{"compound": "Al2GaPAs2", "space_group": "P1", "method": "GFN1-xTB (tight binding)", "longitudinal acoustic velocity (polycrystalline average) [km s⁻¹]": 5.309, "shear sound speed (polycrystalline) [km s⁻¹]": 2.849, "θ_D from the mean sound velocity [K]": 337.8}
{"compound": "rock salt CdS", "method": "MACE-MPA-0 (machine-learned potential)", "longitudinal acoustic velocity (polycrystalline average) [km s⁻¹]": 4.414, "shear sound speed (polycrystalline) [km s⁻¹]": 2.309, "θ_D from the mean sound velocity [K]": 279.3, "measured": "CdS (P63mc): longitudinal speed of sound 4.5 km/s (single crystal, 300 K, piezoelectrically active mode), Debye temperature 219 K; CdS (hexagonal, class 6mm, P63mc): transverse speed of sound 1800 m/s, or 1.8 km/s (piezoelectrically stiffened shear mode v4D)"}
{"compound": "Li8Se3S", "space_group": "Pm-3m", "method": "WC", "longitudinal acoustic velocity (polycrystalline average) [km s⁻¹]": 5.226, "shear sound speed (polycrystalline) [km s⁻¹]": 3.200, "θ_D from the mean sound velocity [K]": 406.1}
{"compound": "Li3Cu intermetallic", "space_group": "Pm-3m", "method": "GGA-PBE", "longitudinal acoustic velocity (polycrystalline average) [km s⁻¹]": 4.323, "shear sound speed (polycrystalline) [km s⁻¹]": 2.285, "θ_D from the mean sound velocity [K]": 305.6}